| Crystal | Space group | Case | measured | Method | Remark | Ionization potential [eV] |
|---|---|---|---|---|---|---|
| AlAs₃GaIn | - | slab cut parallel to the (010) plane, film thickness ca. 10 Å, Miller indices {100} referred to the underlying tetragonal lattice | - | PBE | - | 4.95 |
| CdCl₄Zn | C2/m | freestanding sheet, 2 layers thick | - | HSE06@PBE | - | 8.78 |
| titanium monosulfide (112̄0) surface | P6̄m2 | t_film = 6.4 Å | - | r2SCAN | - | 3.70 |
| orthorhombic MgSiN2 | Pna21 | (100) surface, 10.6 Å film | - | PBE | - | 4.59 |
| Si₃Sn (112̄0) surface | R3m | H-terminated 10.2 Å slab | - | PBE | - | 4.62 |
| magnesium telluride (110) surface | F4̄3m | t_film = 11.5 Å | - | PBE | - | 5.80 |
| zinc-blende mercury selenide (110) surface | - | t_film = 8.9 Å | HgSe (F-43m): ionisation energy = 5.8 eV (photoelectric threshold) | HSE06 | - | 5.87 |
| GaN₂Sc (100) surface | Pmn2₁ | t_film = 6.7 Å | - | PBEsol | - | 4.62 |
| Ba₃O₆Sc₂ (101) surface | I4/mmm | t_film = 12.1 Å | - | r2SCAN+rVV10 | - | 4.40 |
| MgO₂Zn (001) surface | I4₁/amd | t_film = 4.3 Å | - | PBE0@PBE | - | 6.30 |
| CNH₆F | R3m | freestanding sheet, 3 layers thick | - | LDA | doubtful | 8.11 |
| HfO₄Sn (010) surface | Cmmm | t_film = 13.6 Å | - | HSE06@PBE | - | 8.72 |
| GeO₄Si (001) surface | P2₁/c | t_film = 7.0 Å | - | HSE06@PBE | - | 8.52 |
| BaCaGa₄P₄ (112̄0) surface | P3̄m1 | t_film = 3.9 Å | - | r2SCAN | - | 3.43 |
| molybdenum sulfide selenide | P3̄m1 | freestanding sheet, 4 layers thick | - | PBE+D3(BJ) | - | 5.31 |
| Ga₂SeTe | - | freestanding sheet | - | PBE+D3(BJ) | - | 5.51 |